r2SCAN+rVV10 predicts that orthorhombic FrTl4Cl5 (Immm, No. 71) has a Bader partial charge averaged over Fr sites of 0.86 e, a Bader partial charge averaged over Tl sites of 0.73 e and a Bader partial charge averaged over Cl sites of -0.76 e.
r2SCAN+U+rVV10 gives Cs3InV2Cl9 (C2/m) a Bader partial charge averaged over Cs sites of 0.88 e, a Bader partial charge averaged over In sites of 0.87 e, a Bader partial charge averaged over V sites of 1.62 e and a Bader partial charge averaged over Cl sites of -0.75 e.
r2SCAN predicts that orthorhombic V3MoRu2 (Cmmm, No. 65) has a Bader partial charge averaged over V sites of 0.97 e, a Bader partial charge averaged over Mo sites of -0.50 e and a Bader partial charge averaged over Ru sites of -1.21 e.
r2SCAN+rVV10 predicts that α-oxalic acid (C2H2O4) has a Bader partial charge averaged over C sites of 1.78 e, a Bader partial charge averaged over H sites of 0.67 e and a Bader partial charge averaged over O sites of -1.22 e.